PtCoNi6 (P4/mmm) | GGA-PBE | calculated E_gap 0.0 eV